Calculated properties

Ti on Ta's site in TaN [P-6m2] (rich limits set by the pure elements or spontaneous vacancies, ignoring other compounds) was studied in r2SCAN (remark: not checked against measurements), where its solution energy of Ti under Ta-rich conditions, relative to bulk Ti equals -0.75 eV and its solution energy of Ti under N-rich conditions, relative to bulk Ti equals -3.40 eV.
P21/c ZrO2 with 6.25% of the cations replaced by La and 6.25% by Nb (clamped to the polar phase's (001) plane at -2% biaxial strain, in its own lowest orientation, one quasi-random Zr28La2Nb2O64 cell) was studied in r2SCAN+rVV10 (remark: not checked against measurements), where its pseudocubic short-axis length equals 4.995 angstrom, its intermediate pseudocubic lattice parameter equals 5.187 angstrom and its largest pseudocubic lattice parameter equals 5.456 angstrom.
Tantalum incorporated on the gallium sublattice (Ta_Ga) in zincblende GaP [F-43m] was studied in HSE06, where its emission FWHM at room temperature for electron capture in charge state +1 equals 0.21 eV.
Within r2SCAN+rVV10, a free-standing (111) film of 5 cation layers cut from cubic P-43m ZrO2 (with 2 H2O taken up on each face per 45 Å² cell) (remark: not checked against measurements) is found to have a bulk energy difference ΔE, parent phase minus monoclinic (P21/c) phase of 88.4 meV per cation.
The reaction [C4H9O3P]H* + HfCl4 → [C4H9O3P]HfCl3* + HCl at a full inhibitor layer of butylphosphonic acid (bound by BuPO3H2 + OH* → PC4H10O3* + H2O; 4.7 per nm²), less one molecule per cell, on a-Ta2O5 slab with 4.7 surface OH per nm² (1.27 nm² cell) was studied in r2SCAN+rVV10 (remark: not checked against measurements; from a constrained structure, not a true saddle; one patch of a glass that a learned potential made; the products lie above the transition state; the reference layer relaxed to a lower form; the slab has a lower form), where its apparent activation energy relative to the separated reactants equals -1.09 eV.
Tetrakis(tert-butoxo)hafnium adsorbed on clean (001) surface of C54-type TiSi2 (1.57 nm² cell, gas at 10 Pa) was studied in transition-state theory on optB88-vdW//r2SCAN+rVV10 (remark: not checked against measurements; the slab has a lower form), where its log10 θ_eq of the intact molecule at 250 °C, neglecting reactions equals 0.0.
Within r2SCAN+rVV10, antipolar orthorhombic (Pbca) ZrO2 with Ti on 6.25% of the cation sites (clamped to the polar phase's (111) plane at +2% biaxial strain, in its own lowest orientation, one quasi-random Zr30Ti2O64 cell) (remark: not checked against measurements) is found to have a pseudocubic short-axis length of 5.063 angstrom, an intermediate pseudocubic lattice parameter of 5.108 angstrom and a largest pseudocubic lattice parameter of 5.294 angstrom.
GaAs (110) surface, bare before adsorption, with 8.9 × 10¹⁴ Cl atoms/cm² adsorbed (1.35 nm² cell) was studied in rev-vdW-DF2//r2SCAN+rVV10 (remark: a rebuilt layer, which a real surface needn't reach; r2SCAN+rVV10 missed its lab check on level shifts), where its E_vac(modified) − E_vac(unmodified), each relative to the potential deep in the slab equals 0.95 eV.